Computed values

| compound | system | method | remark | result |
|---|---|---|---|---|
| bare Ru(0001) | surface Ru atom (bonded to 9 Ru, and to O of the adsorbate; level with the adsorbate-free surface's top heavy atom; one of 3 alike) beside intact adsorbed O2, coverage 0.99 per nm² | RPBE ΔSCF on r2SCAN+rVV10 geometries | at best metastable, as a reacted form is lower | EB(Ru 3d5/2) (EF = 0, calibrated to one experimental line) 279.81 eV; XPS chemical shift of Ru 3d5/2 from the substrate component -0.19 eV |
| clean RuAl(110) surface | surface Ru atom (bonded to 6 Al and 4 Ru, and to 2 Cl of the adsorbate; 0.2 Å above the adsorbate-free surface's top heavy atom) beside reacted InCl3 (split into ClIn (on Ru) and 2 × Cl (on Al and Ru)), surface coverage 1.00 nm⁻² | PBEsol ΔSCF on r2SCAN+rVV10 geometries | its lab check passed, but had no case like this; its calibration, in a metal, may not carry over; other products may be lower | EB(Ru 3d5/2) (EF = 0, calibrated to one experimental line) 278.89 eV |